In3NPSb in Cm, neutral Sb vacancy (site 1 of 2), 36-atom cell by HISS -> DOS near E_F (about ±0.4 eV) 0.068 states/eV per atom
Pd2InO4 in I41/a, No. 88, neutral vacant palladium site (Va(Pd)), supercell of 28 atoms by r²SCAN -> mean outward NN displacement Δr around the defect 0.116 Å, maximum atomic displacement in the host lattice 0.184 Å